Compound	Case	Theory	Remark	Mean net atomic charge (Bader) before modification, surface Ni that gains 1 added Br neighbours [e]	Mean QTAIM (Bader) atomic charge of surface Ni in the modified surface, 1 added Br attached [e]	Initial mean bond distance to back-bonded Al neighbors, intact bonds, for surface Ni that takes up 1 added Br [Å]	dbb(Ni–Al), mean over intact back bonds, after modification, surface Ni bonded to 1 added Br [Å]
Br-covered NiAl(110) at a coverage of 13.0 Br atoms/nm², starting from the clean surface	0.92 nm² slab cell	r2SCAN+rVV10	a rebuilt layer, which a real surface needn't reach	-1.81	-1.30	2.441	2.431